First-principles data

[r²SCAN+rVV10 with HSE06 band edges + a hydrogenic model with r²SCAN's band mass] ordered In0.75Al0.25As (space group No. 215), aluminum-site germanium, alloy with ordered site occupancies, growth conditions best suited to forming the defect, μ_Ge − μ_Ge(elemental) = 0 eV, μ_Al − μ_Al(elemental) = -1.1 eV (remark: not checked against measurements): formation energy with Fermi level at valence band top (charge 0) = 0.66 eV
[r²SCAN with HSE06 band edges] beta-gallium sesquioxide, interstitial boron atom, at the chemical-potential limit giving the lowest formation energy, Δμ(B) = -1.44 eV (elemental reference) (remark: a lower state may be missing; not checked against measurements): formation energy with Fermi level at valence band top (charge +1) = 0.49 eV